Computed values

Task: estimate the PET-MAD-S 1.6 (machine-learned potential) result for MgHgS₂ in R3m (-1.5% biaxial strain in the (0001) plane).
Answer: lowest optical phonon frequency at Γ (imaginary shown as negative) 45.88 cm⁻¹

Q: What does PBE give for tin disulfide in P4₂/mnm?
A: The lowest optical phonon frequency at Γ (imaginary shown as negative) is -83.58 cm⁻¹.

Task: estimate the vdW-DF-cx result for InGaS₂ in P-6m2.
Answer: lowest optical phonon frequency at Γ (imaginary shown as negative) 19.20 cm⁻¹

Q: What does PET-OMat-S (machine-learned potential) give for InScNAs in P3m1?
A: The lowest optical phonon frequency at Γ (imaginary shown as negative) is 76.49 cm⁻¹.

Q: What does SevenNet-l3i5 (machine-learned potential) give for In₂PAs in P-4m2 (at 2 GPa)?
A: The lowest optical phonon frequency at Γ (imaginary shown as negative) is 60.03 cm⁻¹.

Task: estimate the RPBE result for L12 Pd₃Au in Pm-3m.
Answer: lowest optical phonon frequency at Γ (imaginary shown as negative) 111.2 cm⁻¹

Task: estimate the PET-OMat-S (machine-learned potential) result for Fe2IrPtNi4 in Pmm2.
Answer: lowest optical phonon frequency at Γ (imaginary shown as negative) 102.1 cm⁻¹

Task: estimate the MACE-MPA-0 (machine-learned potential) result for ScGa₂AlO₆ in Cm.
Answer: lowest optical phonon frequency at Γ (imaginary shown as negative) 104.4 cm⁻¹

Task: estimate the SevenNet-l3i5 (machine-learned potential) result for V₂HfCN₂ in P3m1.
Answer: lowest optical phonon frequency at Γ (imaginary shown as negative) -212.8 cm⁻¹

Q: What does PBEsol give for Zn₂SSe in P-4m2?
A: The lowest optical phonon frequency at Γ (imaginary shown as negative) is 69.69 cm⁻¹.

Q: What does WC give for CsLaCl₄ in R-3m (at 1.5 GPa)?
A: The lowest optical phonon frequency at Γ (imaginary shown as negative) is 45.49 cm⁻¹.

Q: What does PET-OMAD-S (machine-learned potential) give for B4PAs2Sb in Pmm2?
A: The lowest optical phonon frequency at Γ (imaginary shown as negative) is 122.9 cm⁻¹.

Q: What does PBEsol give for Ba₃HfTi₂O₉ in P4/mmm?
A: The lowest optical phonon frequency at Γ (imaginary shown as negative) is -256.8 cm⁻¹ and the average ε_∞ is 5.986.

Q: What does r2SCAN give for MoP in I41md (on the lattice of TaP)?
A: The lowest optical phonon frequency at Γ (imaginary shown as negative) is 130.6 cm⁻¹.

Q: What does PET-OMat-S (machine-learned potential) give for In₂Ga₂AlN₅ in R3m?
A: The lowest optical phonon frequency at Γ (imaginary shown as negative) is 62.04 cm⁻¹.

Q: What does PBE give for an isolated sheet of tungsten disulfide?
A: The lowest optical phonon frequency at Γ (imaginary shown as negative) is 282.1 cm⁻¹.

Task: estimate the PET-OMat-S (machine-learned potential) result for GaAlAsSb in P3m1 (+0.8% biaxial strain in the (0001) plane).
Answer: lowest optical phonon frequency at Γ (imaginary shown as negative) 56.05 cm⁻¹

Task: estimate the PBEsol result for MgZnO2 in Pmc21 (-1.6% uniaxial strain along [100]).
Answer: lowest optical phonon frequency at Γ (imaginary shown as negative) 91.81 cm⁻¹

Q: What does r2SCAN give for L21 VFe₂Al (-1.5% uniaxial strain along [001])?
A: The lowest optical phonon frequency at Γ (imaginary shown as negative) is 253.9 cm⁻¹.

Q: What does SevenNet-0 (machine-learned potential) give for BaCdFeH6 in F-43m?
A: The lowest optical phonon frequency at Γ (imaginary shown as negative) is -460.6 cm⁻¹.

Task: estimate the rev-vdW-DF2 result for boron nitride in P-6m2 (+3% biaxial strain in the (0001) plane).
Answer: lowest optical phonon frequency at Γ (imaginary shown as negative) 58.89 cm⁻¹

Task: estimate the PBEsol result for hcp copper.
Answer: lowest optical phonon frequency at Γ (imaginary shown as negative) 108.1 cm⁻¹

Q: What does PBEsol give for GeHfO₄ in F-43m?
A: The lowest optical phonon frequency at Γ (imaginary shown as negative) is -29.92 cm⁻¹.

Task: estimate the r²SCAN+D3(BJ) result for Ga2TeSe in P-6m2 (at 3 GPa).
Answer: lowest optical phonon frequency at Γ (imaginary shown as negative) 29.69 cm⁻¹